Calculated properties

ZrN (Fm-3m, no. 225), [111] tensile test at a constant confining pressure of 4 GPa, other stresses relaxed, stress and strain measured from the hydrostatically compressed state
functional: r2SCAN
remark: past the first instability in r2SCAN
separation of the zirconium–nitrogen neighbours most extended by the load at 22.5% applied tensile strain: 2.407 Å
separation of the zirconium–nitrogen neighbours most extended by the load at 25% applied tensile strain: 2.427 Å
separation of the zirconium–nitrogen neighbours most extended by the load at 27.5% applied tensile strain: 2.448 Å
separation of the zirconium–nitrogen neighbours most extended by the load at 30% applied tensile strain: 2.469 Å
separation of the zirconium–nitrogen neighbours most extended by the load at 32.5% applied tensile strain: 2.491 Å
separation of the zirconium–nitrogen neighbours most extended by the load at 35% applied tensile strain: 2.514 Å